Al<sub>2</sub>Ga<sub>2</sub>InSb<sub>5</sub> [R3m] by PET-MAD-S 1.6 (machine-learned potential) => G<sub>VRH</sub> 25.34 GPa, Young's modulus (Voigt–Reuss–Hill average) 64.59 GPa, C<sub>11</sub> 85.44 GPa, C<sub>12</sub> 30.36 GPa, C<sub>13</sub> 25.80 GPa, C<sub>33</sub> 94.67 GPa
HgCd<sub>3</sub>STe<sub>3</sub> [Pmm2] by Stillinger-Weber (force field) => G<sub>VRH</sub> 20.58 GPa, Young's modulus (Voigt–Reuss–Hill average) 53.96 GPa